compound & space group & case & functional & remark & result \\
\hline
Ag4ClF3 & Pmmn, #59 & - & r²SCAN & - & distance to the next valence band 0.00 eV \\
LiPuI4 & P2/m & - & HSE06 & - & computed band gap 2.72 eV \\
OsO3F2 & P21/c & - & r2SCAN+rVV10 & - & cohesive energy with spin-orbit coupling 4.45 eV/atom \\
V5S8 & C2/m & - & r²SCAN & - & elastic constant (C46) -7.9 GPa \\
Pt5In & Cmmm, #65 & - & r²SCAN & - & permittivity at 633 nm (ε1) -11; permittivity at 633 nm (ε2) 28 \\
Ba2Re6S11 & R-3c & - & r²SCAN & - & bulk modulus 62 GPa \\
Li4MnSi2S7 & Cc & - & r²SCAN & - & energy above hull 0.0 meV/atom; cohesive energy 4.03 eV/atom; density 2.17 g/cm³ \\
C5H9NO5Rh & P-1, #2 & - & r2SCAN+rVV10 shifted to the HSE06 gap & - & refractive index at long wavelengths 1.71; electronic permittivity 2.92; refractive index at 589 nm 1.74; birefringence at long wavelengths 0.273; birefringence at 589 nm 0.305; Abbe number 30 \\
Mg3In6Ga2 & I4/mmm, #139 & - & r²SCAN & - & electrons per atom (filled shells, Ga 4p) 2.5; band centre from the Fermi level (filled shells, Ga 4p) -3.15 eV \\
KNa5Bi2 & P3m1 & - & r2SCAN+rVV10 & - & computed least direct gap 0.26 eV; computed band gap with spin-orbit coupling 0.00 eV \\
Sr2CrPuO6 & P-1, #2 & - & r2SCAN+U & - & field gradient Vzz (Sr) -4.98 ×10²¹ V/m²; field gradient's asymmetry (Sr) 0.21; quadrupole coupling size (Sr) 36.8 MHz; highest NQR line (Sr) 6.10 MHz; field gradient Vzz (Cr) -0.38 ×10²¹ V/m²; field gradient's asymmetry (Cr) 0.56 \\
NaHBrCl & Cm & - & r2SCAN+rVV10 & - & mean electron mass 0.38 m_e \\
Mg3Ga2Br8 & C2/m, #12 & - & r2SCAN+rVV10 & - & electron density of states mass 0.67 m_e; effective density of conduction states at 300 K 1.4e+19 per cm³; distance to the next conduction band 0.35 eV; hole mass 1.1 m_e; hole density of states mass 1.8 m_e; effective density of valence states at 300 K 6.3e+19 per cm³ \\
BaAgAuZn2 & Imm2 & - & r²SCAN & - & interband ε2 (0.5 eV) 73; interband ε2 (0.75 eV) 50; interband ε2 (1 eV) 41; interband ε2 (1.25 eV) 27; interband ε2 (1.5 eV) 21; interband ε2 (2 eV) 11 \\
Tb3NS3 & Pnma, #62 & - & r²SCAN & 4f levels left out & computed least direct gap 1.71 eV \\
BeAl2S4 & I-4, #82 & - & HSE06 & - & computed least direct gap 3.96 eV; computed band gap with spin-orbit coupling 3.93 eV \\
K2MgU3O11 & R-3c, #167 & - & r²SCAN & - & quadrupole coupling size (Mg) 1.62 MHz; highest NQR line (Mg) 0.486 MHz; field gradient Vzz (U) -59.0 ×10²¹ V/m²; field gradient's asymmetry (U) 0.73 \\
Cs2PbMgI6 & Fm-3m, #225 & - & r2SCAN+rVV10 & - & field gradient Vzz (Cs) 0.00 ×10²¹ V/m²; field gradient Vzz (Pb) 0.00 ×10²¹ V/m²; field gradient Vzz (Mg) 0.00 ×10²¹ V/m²; field gradient Vzz (I) 30.9 ×10²¹ V/m²; field gradient's asymmetry (I) 0.00; quadrupole coupling size (I) 514 MHz \\
Y5Te4S & I4/mmm & - & r2SCAN+rVV10 & - & elastic constant (C11) 116 GPa; elastic constant (C12) 63.8 GPa; elastic constant (C13) 37.4 GPa; elastic constant (C33) 92.9 GPa; elastic constant (C44) 22.4 GPa; elastic constant (C66) 82.8 GPa \\
NiPdPt & Cmcm & - & r2SCAN with spin–orbit coupling & - & magnetic anisotropy constant 0.038 MJ/m³; magnetic anisotropy energy 0.0099 meV per magnetic atom; spin magnetisation 0.46 T \\
Ti5RuZn4 & P4/mmm & 99Ru Mössbauer spectrum & r²SCAN & - & isomer shift against Ru metal (Ru) 0.09 mm/s; quadrupole coupling (Ru) -0.10 mm/s; field gradient Vzz (Ru) -1.32 ×10²¹ V/m²; field gradient's asymmetry (Ru) 0.00 \\
BiMnS2Cl & Pnma, #62 & - & r2SCAN shifted to the HSE06 gap & - & onset of direct absorption at 1 per μm 2.94 eV; computed onset above band gap 0.22 eV; onset of direct absorption at 10 per μm 3.18 eV; direct absorption at 589 nm 0.00 per μm; efficiency of an ideal solar cell 0.5 μm thick by direct absorption 5.0 % \\
SrCmAtO6 & P-31c & - & r²SCAN & - & energy above hull 115 meV/atom; density 7.14 g/cm³; net moment 0.00 μB per formula unit; formation energy with spin-orbit coupling -1.724 eV/atom \\
ZrBr & R-3m, #166 & - & r2SCAN+rVV10 & - & plasma frequency 0.52 eV; rms Fermi velocity 1.34 ×10⁵ m/s; resistivity times mean free path 310 ×10⁻¹⁶ Ω m²; lowest plasma frequency 0.08 eV; highest plasma frequency 0.63 eV; resistivity times mean free path along best axis 212 ×10⁻¹⁶ Ω m² \\
C8H16CoO12 & P-1 & - & r2SCAN+U+rVV10 & - & bulk modulus 23 GPa \\
CaAg3Te3 & R-3 & - & r2SCAN+rVV10 & - & interband ε2 (0.5 eV) 22; interband ε2 (0.75 eV) 11; interband ε2 (1 eV) 6.1; interband ε2 (1.25 eV) 3.7; interband ε2 (1.5 eV) 1.8; interband ε2 (2 eV) 0.18 \\
C13H17Cl2NO & P2_1, #4 & - & r2SCAN+rVV10 & - & electron density of states mass 12 m_e; effective density of conduction states at 300 K 9.9e+20 per cm³; distance to the next conduction band 0.00 eV; hole mass 11 m_e; hole density of states mass 13 m_e; effective density of valence states at 300 K 1.1e+21 per cm³ \\
TlPd2S3 & R-3m, #166 & - & r²SCAN & - & mean electron mass 0.48 m_e \\
Nb2NiSe4 & C2/m & - & r²SCAN & - & volume 19.3 Å³/atom \\
Rb5AgO2(CO3) & Pmm2 & - & r2SCAN+rVV10 & - & volume 23.9 Å³/atom \\
Fe2PaTiO6 & P1, #1 & - & r2SCAN+U & - & hole mass (at 13° from [01−1]) 5.3 m_e; hole mass (at 15° from [1−10]) 13 m_e \\
SrMoO4 & Cmcm, #63 & - & r²SCAN & - & mean Bader charge (Sr) 1.69 e; mean Bader charge (Mo) 2.69 e; mean Bader charge (O) -1.10 e \\